{"formula": "NASICON-type silver zirconium phosphate", "xc": "r2SCAN+rVV10", "B0 [GPa]": 120}
{"formula": "Cu2SiTe3", "sg": "Cc", "xc": "DFT (r2SCAN)", "B0 [GPa]": 58}
{"formula": "ThAl3", "sg": "Pm-3m", "xc": "DFT (r2SCAN)", "B0 [GPa]": 83}
{"formula": "Ti8C2N3", "sg": "C2/m", "xc": "DFT (PBEsol)", "B0 [GPa]": 194}
{"formula": "Ta3W13", "sg": "Pm-3m", "xc": "DFT (r2SCAN)", "B0 [GPa]": 300}
{"formula": "Sc7Ni2Te2", "sg": "Imm2", "xc": "r2SCAN+rVV10", "B0 [GPa]": 80}
{"formula": "Ni3IrGe4", "sg": "Pm", "xc": "DFT (r2SCAN)", "B0 [GPa]": 160}
{"formula": "Hf3ZrO", "sg": "Cm", "xc": "DFT (r2SCAN)", "B0 [GPa]": 139}
{"formula": "CuNbO3F", "sg": "P-1", "xc": "DFT (r2SCAN)", "B0 [GPa]": 94}
{"formula": "Ca7PdSn16O32", "sg": "Cm", "xc": "DFT (r2SCAN)", "B0 [GPa]": 76}
{"formula": "SrPt4As6", "sg": "C2/c", "xc": "r2SCAN+rVV10", "B0 [GPa]": 132}
{"formula": "PrNb2Ir2", "sg": "I4/mmm", "xc": "DFT (PBEsol)", "B0 [GPa]": 168}
{"formula": "Al8Sb7N", "sg": "F-43m", "xc": "r2SCAN+rVV10", "B0 [GPa]": 60}
{"formula": "Cu4In3AlSe8", "sg": "P1", "xc": "r2SCAN+rVV10", "B0 [GPa]": 67}
{"formula": "Lu12MnTa3O28", "sg": "C2", "xc": "DFT (r2SCAN)", "B0 [GPa]": 158}
{"formula": "Ti47ReIn16", "sg": "Cm", "xc": "DFT (r2SCAN)", "B0 [GPa]": 103}
{"formula": "Ca2Co12P7", "sg": "P-6", "xc": "DFT (r2SCAN)", "B0 [GPa]": 183}
{"formula": "Ca5Ti2N6", "sg": "C2/c", "xc": "DFT (r2SCAN)", "B0 [GPa]": 83}
{"formula": "Ta7V6", "sg": "R-3m", "xc": "DFT (r2SCAN)", "B0 [GPa]": 207}
{"formula": "Pr6P5", "sg": "C2/m", "xc": "r2SCAN+rVV10", "B0 [GPa]": 67}
{"formula": "Fe6Ga2Al", "sg": "C2/m", "xc": "DFT (r2SCAN)", "B0 [GPa]": 144}
{"formula": "Tb2Pd2In", "sg": "P4/mbm", "xc": "DFT (r2SCAN)", "B0 [GPa]": 93}
{"formula": "stannite Cu2CdGeSe4", "sg": "I-42m", "xc": "r2SCAN+rVV10", "B0 [GPa]": 67}
{"formula": "NaLi23Mn4Cl32", "sg": "C2/m", "xc": "r2SCAN+U", "B0 [GPa]": 30}